Calculated properties

formula	symmetry	system	functional	remark	result
CsBO2	R-3c	electrons	HSE06 + spin-orbit coupling	-	300 K Seebeck coefficient when doped to 1e+18 carriers per cubic centimeter -409 uV/K; 300 K Seebeck coefficient when doped to 1e+19 carriers per cubic centimeter -218 uV/K; 300 K Seebeck coefficient when doped to 1e+20 carriers per cubic centimeter -71 uV/K
Y₂CoGeO₆	P2₁/c, monoclinic	temperature: 600 K	r2SCAN+U	-	κ_lat (a axis) 3.3 W/m-K; κ_L along b 3.4 W/m-K; lattice thermal conductivity κ_l in the c direction 3.4 W/m-K
Ca₃AlN₃	Cmce, orthorhombic	-	r²SCAN	-	rms displacement u_rms of N along [100] at T = 298 K 0.084 Å; RMS atomic displacement (N, b axis, 298 K) 0.091 Å; rms displacement of N along c at 298 K 0.082 Å
ZnBeSe2	I-42d	-	r²SCAN	-	rms displacement of Zn along c at 298 K 0.102 Å; rms thermal displacement of Zn atoms normal to the c axis at 298 K 0.099 Å; rms displacement of Be along c at 298 K 0.097 Å; rms thermal displacement of Be atoms normal to the c axis at 298 K 0.098 Å; rms displacement of Se along c at 298 K 0.083 Å; rms thermal displacement of Se atoms normal to the c axis at 298 K 0.082 Å
Sr₃O₂(AsO₄)	Cmc2₁, orthorhombic	-	r²SCAN	without LO-TO splitting	highest Γ-point phonon frequency 814 cm⁻¹
Cs₄Cu₃F₁₀	C2, monoclinic	temperature: 300 K	r²SCAN	-	a-axis lattice thermal conductivity of a single 100 nm grain 0.65 W/m-K; lattice contribution to the thermal conductivity along b within one grain of size 100 nm 0.68 W/m-K; phonon thermal conductivity in the c direction inside one 100 nm grain 0.57 W/m-K
Ge₄Se₃S	P1̄, triclinic	temperature: 300 K	r2SCAN+rVV10	-	median phonon MFP for thermal transport 36 nm; median speed of heat-carrying phonons 1.8 km/s; κ-weighted median phonon relaxation time 18 ps
Ba₅Sb₄	Cmce, orthorhombic	-	r2SCAN + spin-orbit coupling	The undoped crystal's own electrons and holes change the coefficient by 10 μV/K or more up to 10¹⁹ per cm³ at 600 K and up to 10²⁰ at 900 K, and the second set's often at heavier doping and lower temperature too. Those values hang on the gap, and on giving electrons and holes the same relaxation time. r2SCAN usually makes a gap too narrow. HSE06 gives these bands a gap of 0.69 eV	intrinsic Seebeck coefficient along the c axis at 300 K 357 uV/K; intrinsic Seebeck coefficient along the c axis at 600 K 185 uV/K; intrinsic Seebeck coefficient along the c axis at 900 K 98 uV/K
C₂H₃KN₈O₂	P1̄, triclinic	-	r2SCAN and r2SCAN+rVV10	-	static k value 4.8
Sr₃Sc₂O₅Te	P4/mmm, tetragonal	-	r²SCAN	has imaginary modes; without LO-TO splitting	highest Γ-point phonon frequency 749 cm⁻¹
TlDyTe2	R-3m	-	r2SCAN+rVV10	-	distance between the nearest dysprosium and tellurium atoms 3.08 Å; distance between the nearest thallium and tellurium atoms 3.43 Å
CaLa₂TiO₆	P2₁/c, monoclinic	-	r²SCAN	without LO-TO splitting	highest Γ-point phonon frequency 672 cm⁻¹
Y₂B₅	P2₁/c, monoclinic	Y 3d5/2 core electrons	HSE06	-	binding energy relative to the Fermi level 154.67 eV
NiPdTe	Pnma	-	r²SCAN	-	V/N 16.6 A^3/atom
ScInO₃	P6₃/mmc, hexagonal	-	HSE06	-	optical permittivity ε_opt 3.96; optical refractive index 1.99; double refraction 0.052; below-bandgap Fresnel reflectance 0.110; electronic polarizability α_e 7.59 Å³ per formula unit
Na₅SnP₃	P2₁/c, monoclinic	-	r²SCAN	-	phonon cutoff frequency 346 cm⁻¹; frequency of the highest longitudinal optical (LO) mode at the Γ point 346 cm⁻¹; ⟨ω_ph⟩ 167 cm⁻¹; T_D derived from the average phonon frequency 320 K; max. phononic bandgap width 9 cm⁻¹; zero-point vibrational energy 31.0 meV per atom